At the HSE06 hybrid DFT level, (HBr)2(HI) (Cmc2_1, No. 36) shows a calculated least direct gap of 4.76 eV, a calculated band gap with spin-orbit coupling of 4.45 eV and a calculated least direct gap with spin-orbit coupling of 4.47 eV.
At the r2SCAN meta-GGA level, the W-Ni-Pt compound W2NiPt8 (C2/m, No. 12) shows a magnetisation of 0.070 T and a spin polarisation at Fermi level of -13 %.
According to r2SCAN meta-GGA, the 119Sn Mössbauer spectrum of mercury tin hydride (Hg3SnH4) (P-1, No. 2) has an isomer shift against CaSnO3 or SnO2 (Sn) of 2.83 mm/s, a quadrupole splitting (Sn) of -0.67 mm/s, a field gradient Vzz (Sn) of 7.82 ×10²¹ V/m² and a field gradient's asymmetry (Sn) of 0.42.
At the r2SCAN meta-GGA level, Sc4AlGeN2 (P-6m2, No. 187) shows a volume of 15.7 Å³/atom.
At the HSE06 hybrid DFT level, potassium aluminum bromide (KAlBr6) (P1, No. 1) shows a calculated band gap of 3.34 eV.
At the r2SCAN+U level, Fe10O9F11 (P1, No. 1) shows an energy of formation of -2.14 eV/atom.
According to r2SCAN meta-GGA, the Ca-Mg-Ni compound CaMg9Ni3 (C2/m, No. 12) has an absorption of a small sphere in water (400 to 700 nm) of 16 μm²/μm³ and an absorption of a small sphere in water (700 to 1350 nm) of 4.5 μm²/μm³.
At the r2SCAN+U+rVV10 level, MnAl2Br2Cl6 (C2/m) shows an electron mass (along b) of 40 m_e.
According to r2SCAN+rVV10, AsP3 (Pm, No. 6) has an energy above hull of 40 meV/atom, a cohesive energy of 3.38 eV/atom and a density of 3.29 g/cm³.
According to r2SCAN meta-GGA, the Ti-Pd-Pt compound TiPdPt6 (P4/mmm, No. 123) has a permittivity at 633 nm (ε1) of -15 and a permittivity at 633 nm (ε2) of 47.
According to r2SCAN meta-GGA, Na3AlP3O9N (P2_13, No. 198) has a mean Bader charge (Na) of 0.90 e, a mean Bader charge (Al) of 2.62 e, a mean Bader charge (P) of 3.82 e, a mean Bader charge (O) of -1.62 e and a mean Bader charge (N) of -2.25 e.
According to r2SCAN meta-GGA, the Y-Sc-Ni-Ru compound YScNiRu (P4mm, No. 99) has a permittivity at 633 nm (ε1) of -3.0 and a permittivity at 633 nm (ε2) of 13.
At the r2SCAN meta-GGA level, the K-Au-Sn compound KAuSn3 (I4mm, No. 107) shows a nearest neighbours (Au–Sn) of 2.72 Å and a nearest neighbours (K–Sn) of 3.69 Å.
According to r2SCAN meta-GGA, lanthanum rhodium platinum phosphide (La2RhPtP2) (P-6m2, No. 187) has a field gradient Vzz (La) of -5.29 ×10²¹ V/m², a field gradient's asymmetry (La) of 0.00, a quadrupole coupling size (La) of 26.3 MHz, a highest NQR line (La) of 5.64 MHz, a field gradient Vzz (Rh) of 13.0 ×10²¹ V/m² and a field gradient's asymmetry (Rh) of 0.00.
According to r2SCAN meta-GGA, Fe3NiB2 (Fmm2) has a states at the Fermi level per eV per atom of its element (Fe 3d) of 0.47, a states at the Fermi level per eV per atom of its element (Ni 3d) of 0.38 and a states at the Fermi level per eV per atom of its element (B 2p) of 0.12.
According to r2SCAN meta-GGA, lanthanum manganese iridium silicide (La2MnIr4Si3) (P-4m2, No. 115) (remark: metallic, and in good metals electrons carry most of the heat) has a bulk over shear modulus of 2.77, a longitudinal sound speed of 4.71 km/s, a transverse sound speed of 2.33 km/s, a mean sound speed of 2.61 km/s, a Debye temperature of 298 K and a minimum lattice thermal conductivity of 0.76 W/(m K).